Computed values

Task: estimate the DFT (PBE) result for NiCr2O7 in P2_1.
Answer: calculated density 2.97 g/cm^3, E_hull (compound itself excluded from the hull) -12 meV per atom and cohesive energy 5.03 eV atom⁻¹

Task: estimate the r2SCAN meta-GGA result for Ru2P2SeS in P2_1.
Answer: calculated density 6.51 g/cm^3, E_hull (compound itself excluded from the hull) 15 meV per atom and cohesive energy 4.86 eV atom⁻¹

Q: What does r2SCAN meta-GGA give for CuMg4Ni2O8 in P-1?
A: The calculated density is 4.66 g/cm^3 and the cohesive energy is 4.88 eV atom⁻¹.

Q: What does r2SCAN+rVV10 give for Cs2IrOCl5 in Cmcm?
A: The calculated density is 4.39 g/cm^3, the E_hull (compound itself excluded from the hull) is 34 meV per atom and the cohesive energy is 3.54 eV atom⁻¹.

Task: estimate the r2SCAN+rVV10 result for AuGaSe2 in Ibam.
Answer: calculated density 7.36 g/cm^3, E_hull (compound itself excluded from the hull) -1 meV per atom and cohesive energy 3.52 eV atom⁻¹

Task: estimate the r2SCAN meta-GGA result for ThGeO4 in I41/a.
Answer: calculated density 7.99 g/cm^3, E_hull (compound itself excluded from the hull) -8 meV per atom and cohesive energy 6.55 eV atom⁻¹
Measurements on ThGeO4 (I41/a) find a density of 7.98 g/cm³ (scheelite (α), directly measured density).

Q: What does DFT (PBE) give for Na3Cr2O4F in R3m?
A: The calculated density is 3.95 g/cm^3, the E_hull (compound itself excluded from the hull) is 27 meV per atom and the cohesive energy is 4.55 eV atom⁻¹.

Task: estimate the r2SCAN meta-GGA result for Mg2Ir2Sn in P4/mbm.
Answer: calculated density 10.74 g/cm^3, E_hull (compound itself excluded from the hull) 225 meV per atom, cohesive energy 4.40 eV atom⁻¹ and DOS(EF) 0.39 per eV per atom

Task: estimate the r2SCAN meta-GGA result for La2AsTe in R-3m (non-spin-polarized).
Answer: calculated density 6.24 g/cm^3, cohesive energy 5.15 eV atom⁻¹ and DOS(EF) 0.45 per eV per atom

Task: estimate the PBE+D3 result for VI2 in Pnma.
Answer: calculated density 5.69 g/cm^3
In the lab, VI2 (CdI2 type, P-3m1) shows a density of 5 g/cm³ (293 K, pyknometry).

Task: estimate the DFT (PBE) result for CsNbI3 in P63/mmc.
Answer: calculated density 4.91 g/cm^3, E_hull (compound itself excluded from the hull) 138 meV per atom and cohesive energy 3.12 eV atom⁻¹

Task: estimate the r2SCAN meta-GGA result for Y2Te4O11 in C2/c.
Answer: calculated density 5.80 g/cm^3, E_hull (compound itself excluded from the hull) -12 meV per atom and cohesive energy 4.85 eV atom⁻¹

Task: estimate the r2SCAN+U result for BaFeSi4O10 in P2_12_12.
Answer: calculated density 3.41 g/cm^3 and E_hull (compound itself excluded from the hull) -1 meV per atom
Experimentally, BaFeSi4O10 (gillespite, P4/ncc) has a density of 3.33 g/cm³.

Q: What does r2SCAN meta-GGA give for Gd5Au10Cd3In2 in I4/mmm?
A: The calculated density is 12.96 g/cm^3, the E_hull (compound itself excluded from the hull) is -1 meV per atom, the cohesive energy is 3.82 eV atom⁻¹ and the DOS(EF) is 0.47 per eV per atom.

Q: What does r2SCAN meta-GGA give for KTlHgF6 in P-6?
A: The calculated density is 7.74 g/cm^3, the E_hull (compound itself excluded from the hull) is 33 meV per atom and the cohesive energy is 3.05 eV atom⁻¹.

Q: What does r2SCAN meta-GGA give for CaPt5Sn in R-3m?
A: The calculated density is 14.69 g/cm^3, the E_hull (compound itself excluded from the hull) is 86 meV per atom, the cohesive energy is 5.40 eV atom⁻¹ and the DOS(EF) is 0.78 per eV per atom.